crystal; space group; system; functional; remark; isotropic ⁶⁹Ga hyperfine coupling a [MHz]; axial ⁶⁹Ga hyperfine coupling b (A∥ = a + 2b) [MHz]
GaP; -; Sn replacing P, charge 0, spin 1/2, about C1 symmetry, nucleus: Ga with 3 P at 2.35 to 2.36 Å and 1 Sn at 2.52 Å, 2.52 Å from the atom with the most spin; DFT-HSE06; the isotropic part lacks core polarization; -44.9; -0.50
β-Ga₂O₃; C2/m; pair made of In replacing Ga and a Ga-site vacancy, charge -1, spin 1, on the Ga site with 4 O at a mean 1.84 Å and the Ga site with 6 O at a mean 2.00 Å, about Cs symmetry, nucleus: Ga with 6 O at 1.92 to 2.10 Å, 8.52 Å from the atom with the most spin, mean of 2 alike; r²SCAN on HSE06 geometries; "the isotropic part lacks core polarization; in a test radical the isotropic part was over 25% off the all-electron value"; -46.5; -0.23
GaN; -; pair made of B replacing Ga and Li replacing Ga, charge -1, spin 1/2, about C1 symmetry, nucleus: Ga with 4 N at 1.94 to 2.00 Å, 3.27 Å from the atom with the most spin; DFT-HSE06; the isotropic part lacks core polarization; -9.82; 0.62
AlN; -; pair made of Ga replacing Al and an Al-site vacancy, charge 0, spin 3/2, about Cs symmetry, nucleus: Ga with 4 N at 1.92 to 1.95 Å, part of the defect, 3.75 Å from the atom with the most spin; PBEsol on HSE06 geometries; the isotropic part lacks core polarization; -23.9; 1.11
zinc-blende GaAs; F-43m; Ga on As's site next to a vacancy of As, charge 0, spin 1/2, about C1 symmetry, nucleus: Ga with 3 As at 2.50 to 2.63 Å and 1 Ga at 2.80 Å, 5.2 Å from the atom with the most spin; r²SCAN on HSE06 geometries; "the isotropic part lacks core polarization; in a test radical the isotropic part was over 25% off the all-electron value"; -51.3; -1.24
theta-Al2O3; C2/m; Ga on Al's site next to a vacancy of O, charge -1, spin 1/2, on the Al site with 4 O at a mean 1.77 Å and the O site with 3 Al at a mean 1.79 Å, about C1 symmetry, nucleus: Ga with 3 O at 1.91 to 1.99 Å and 1 Al at 2.42 Å, part of the defect, 3.11 Å from the atom with the most spin; PBEsol on HSE06 geometries; the isotropic part lacks core polarization; 1943; 31.4
alpha-quartz SiO₂; -; pair made of Ga replacing Si and Ge replacing Si, charge +1, spin 1, about C1 symmetry, nucleus: Ga with 4 O at 1.73 to 1.95 Å, part of the defect, 1.95 Å from the atom with the most spin; DD-PBE0 on HSE06 geometries; the isotropic part lacks core polarization; -67.8; 1.07
InGaZnO4; P2/m; Li on Zn's site next to interstitial F, Ga and Zn ordered in rows, charge -1, spin 1/2, about C1 symmetry, nucleus: Ga with 4 O at 1.82 to 1.87 Å, 1.82 Å from the atom with the most spin; PBEsol on HSE06 geometries; the isotropic part lacks core polarization; -68.9; 1.57
ordered Hf₀.₅Zr₀.₅O₂; Pc; pair made of Ga replacing Hf and a H interstitial, polar orthorhombic phase, Hf and Zr in alternate (001) planes, charge +1, spin 1/2, about C1 symmetry, nucleus: Ga with 5 O at 1.92 to 2.01 Å and 1 H at 2.15 Å, part of the defect, 2.5 Å from the atom with the most spin; DFT-HSE06; "a lower, rearranged state exists; the isotropic part lacks core polarization"; -31.0; 0.97
cubic diamond (C); -; Ga on a lattice site, charge +1, spin 1, about C3v symmetry, nucleus: Ga with 4 C at 1.76 to 1.82 Å, part of the defect, 1.82 Å from the atom with the most spin; PBEsol on HSE06 geometries; "probably depends on the cell's size; the isotropic part lacks core polarization"; -45.9; -26.6
zinc-blende Si₀.₅Ge₀.₅; -; pair made of Ga replacing Si and Ga replacing Si, an ordered alloy, charge -1, spin 1/2, about C2v symmetry, nucleus: Ga with 4 Ge at 2.42 to 2.45 Å, part of the defect, 2.44 Å from the atom with the most spin, mean of 2 alike; DD-PBE0 on HSE06 geometries; "the cell is far too small for this state; the isotropic part lacks core polarization"; -12.9; 15.8
MgO; -; pair made of Ga replacing Mg and Sc replacing Mg, charge +1, spin 1/2, about C2v symmetry, nucleus: Ga with 4 O at 2.02 to 2.17 Å, part of the defect and with the most spin; PBEsol on HSE06 geometries; "this charge is never the stable one; the isotropic part lacks core polarization"; 6414; 14.8